r2SCAN meta-GGA run on LaRhTi (P4/nmm) finished: surface energy of the lowest termination of the easiest face = 0.73 J/m², work function of the lowest termination of the easiest face = 2.50 eV
r2SCAN meta-GGA run on AcS2Y (R-3m) finished: surface energy of the lowest termination of the easiest face = 0.64 J/m², work function of the lowest termination of the easiest face = 2.06 eV
r²SCAN+rVV10 run on I3InLa3 (Pm-3m) finished: surface energy of the lowest termination of the easiest face = 0.30 J/m², work function of the lowest termination of the easiest face = 2.71 eV
r2SCAN meta-GGA run on Na2P2Th (P-3m1) finished: surface energy of the lowest termination of the easiest face = 0.24 J/m²